## Al₄Cu₂Ir₂Ru [I4̄m2, No. 119]
GGA-PBEsol results
bulk elastic modulus: 151 GPa

## Ga₃VTi₄ (101) surface [I4/mcm, No. 140], film 11.0 angstroms in thickness
r²SCAN results
remark: doubtful
average nearest-neighbour interatomic distance: 2.596 angstrom
slab thickness d between the centres of the outermost atoms: 9.946 angstrom
shortest interatomic distance d_min: 2.428 angstrom

## Cr₂ZrBa₃O₉ [P3̄m1, No. 164]
HISS results
maximum site-projected spin moment: 1.825 Bohr magnetons

## Cd₄MgSe₅ [Cm, No. 8]
vdW-DF-cx results
remark: doubtful: it includes the strain energy of another functional's geometry
ΔHf: -0.72 eV atom⁻¹

## VBaF₆ [R3̄m, No. 166]
r2SCAN+rVV10 results
remark: doubtful
hole conductivity effective mass (directional harmonic mean): 8.518 m_0

## Al₂GaCr [I4/mmm, No. 139], W replacing Cr, 1 out of 8
GGA-PBEsol results
near-Fermi-level density of states (DOS, window half-width ≈ 0.4 eV): 0.325 states/eV per atom
DOS spin polarization near EF: -3.08 %
total spin moment per cell: 0.816 Bohr magnetons
maximum site-projected spin moment: 1.793 Bohr magnetons

## HfGe (001) surface [Cmcm, No. 63], film 9.6 angstroms in thickness
HSE results
remark: doubtful: it includes the strain energy of another functional's geometry
surface energy γ: 1.50 J/m^2

## NiCoFe₃ [P4mm, No. 99]
EAM (force field) results
softest optical mode frequency at q = 0 (negative if unstable): 61.17 cm-1

## thortveitite-type indium disilicate
CAM-B3LYP results
calculated maximum bandgap in the neighbourhood of the Fermi energy: 8.028 eV
calculated energy gap between occupied and unoccupied states: 8.028 eV

## Cu3Ge [P63/mmc], Ag substituting for Cu, 1 in 18
v2-sregTM results
near-Fermi-level density of states (DOS, window half-width ≈ 0.4 eV): 0.274 states/eV per atom

## Al₂Bi₂SrO₇ [R32, No. 155], Si replacing Al, 1 out of 8
GGA-PBEsol results
ΔE_sub: 0.79 eV

## Mn2Ga2Se5 [P-3m1]
rVV10 results
remark: not the ground state
second-order elastic constant C33: 63.03 GPa
second-order elastic constant C44: 12.87 GPa
maximum site-projected spin moment: 4.260 Bohr magnetons
VRH Poisson's ratio: 0.280